Calculated properties

| formula | space group | system | functional | remark | result |
|---|---|---|---|---|---|
| GaAs (gallium monoarsenide) | - | Mg_Ga-H_i pair, M_tot = 1 μ_B at q = -1, M_tot = 0 μ_B at q = -2, metastable state at q = -1 | HSE06 | one charge is never the lowest (negative U); the pair isn't bound at some charges; depends on the cell's size; such energies were too low in their lab check | vertical emission energy if radiative (electron capture at charge -1) 0.89 eV; vertical photoionization energy (hole release from charge -1) 0.46 eV |
| Hf (hafnium metal) | P63/mmc, hexagonal | migration of the F interstitial | PBEsol on rescaled r2SCAN geometries | not checked against measurements | migration barrier for diffusion in three dimensions (without zero-point energy) 1.39 eV; migration barrier for diffusion in three dimensions (with zero-point energy from r2SCAN) 1.40 eV |
| decomposition of surface-bound RhF6 to surface-bound RhF5 and F on Rh(111) with 23.8 coadsorbed B atoms per nm² | - | cell cross-section 1.01 nm^2 | harmonic transition-state theory on rev-vdW-DF2 | this method missed its lab check on clean surfaces' barriers; the layer has a lower arrangement that the search missed; the surface itself rearranges; counts from the reactant's rearranged layer; may be too fast, as any rise to the separated fragments isn't counted | log10 of the reaction probability per collision from the gas (300 °C) 0.0 |
| an O vacancy near the interface of amorphous Al2O3 on β-Ga2O3(-201) | - | 6.0 Å into the β-Ga2O3 from interface 1, total charge +2, reaction: H in the O vacancy + H on a nearby anion → the vacancy + H2 | HSE06 + transition-state theory with a kT/h prefactor | one path at one site in one model; not checked against measurements | log10 of the zero-point-corrected forward rate per second (at 125 °C) -0.2; log10 of the zero-point-corrected forward rate per second (at 400 °C) 5.4; log10 of the zero-point-corrected reverse rate per second (at 125 °C) 6.1; log10 of the zero-point-corrected reverse rate per second (at 400 °C) 9.1 |
| Pb2ZrTiO6 (lead zirconate titanate 50/50) | R3m, rhombohedral | Ni_Ti center | r²SCAN | - | distance from the Ni atom to its nearest neighbour, O (charge +2) 1.84 Å; displacement of the Ni atom from the lattice site (charge +2) 0.32 Å; distance from the Ni atom to its nearest neighbour, O (charge 0) 1.90 Å; displacement of the Ni atom from the lattice site (charge 0) 0.14 Å; distance from the Ni atom to its nearest neighbour, O (charge -1) 1.91 Å; displacement of the Ni atom from the lattice site (charge -1) 0.13 Å |
| H interstitial in amorphous In-Hf-O (In:Hf = 5:1) | - | per-site values, averaged | HSE06 + transition-state theory with r2SCAN prefactors | a learned potential made the glass; not checked against measurements | log10 of the lowest-barrier hop's rate per second (charge +1, the proton moves to another O, at 100 °C) 4.7; log10 of the lowest-barrier hop's rate per second (charge +1, the proton moves to another O, at 250 °C) 7.0; log10 of the lowest-barrier hop's rate per second (charge +1, the proton moves to another O, at 400 °C) 8.3 |
| vacant Ga site near the interface of pseudomorphic Al0.5Ga0.5N on GaN(0001) | - | in Al0.5Ga0.5N, 3.5 Å from interface 2 (GaN (000-1), N face, against Al0.5Ga0.5N), 4 N neighbours | HISS | one site in one model; the same calculation in HSE06 missed its lab check | transition level above valence band of GaN (0/-1) 1.50 eV; transition level above valence band of GaN (-1/-2) 2.07 eV; transition level above valence band of GaN (-2/-3) 2.49 eV |
| amorphous In-Zn oxide (In:Zn = 1:2) | - | Zn atom (bonded to 4 O; 2.95 Å from the defect) at an O vacancy with one H 2.9 Å away (charge -1; as H on metal; the missing O was bonded to 4 Zn; the metals nearest to the vacant site are Zn at 1.5 Å, Zn at 1.6 Å, Zn at 1.8 Å, Zn at 2.3 Å and Zn at 3.2 Å) | LAK on r2SCAN geometries | such values missed their lab check; a learned potential made the glass; it may ionize in a larger cell; metals trap two of the electrons, and in HSE06 such forms are almost never as stable as charge +1 | quadrupole coupling C_Q of ⁶⁷Zn 13.8 MHz |
| aqueous oxidation of the Si-P bond of SiH2(OH)-PH2 (a cluster model of phosphorus-doped silicon) by H2O2 with HCl | - | 3 extra explicit water molecules, etchant 1 M with components pre-complexed, non-lowest alternative, multi-step oxidation | ωB97M-V/C-PCM//B3LYP-D4 | this method missed its lab check | Gibbs energy barrier at 25 °C (largest rise from the reactants or any minimum reached first) 90.5 kJ/mol |
| m-hafnium dioxide | - | C_O-W_Hf pair, charge -1, spin 1/2, on the O site with 4 Hf at a mean 2.20 Å, about C1 symmetry, nucleus: Hf with 7 O at 2.04 to 2.27 Å, 3.43 Å from the atom with the most spin | HSE06 | hardly checked against measurements for such a metal; the isotropic part lacks core polarization | principal ¹⁷⁷Hf hyperfine value (smallest in size) 16.0 MHz; principal ¹⁷⁷Hf hyperfine value (middle in size) 16.8 MHz; principal ¹⁷⁷Hf hyperfine value (largest in size) 17.6 MHz |
| interstitial Ni atom in borosilicate glass with a B:Si ratio of 4:15 | - | in the +2 charge state, mean over the most stable site of each cell | r²SCAN | this method missed its lab check; the glass is a bond-switching model | distance from Ni to its nearest atom 2.00 Å |
| gas-phase dissociative electron attachment e⁻ + V(O)Et3 → V(O)Et2 + C2H5⁻ | - | - | PBE0-D3(BJ)//ωB97X-D3(BJ) | not checked against measurements | thermochemical threshold energy at 0 K 2.32 eV |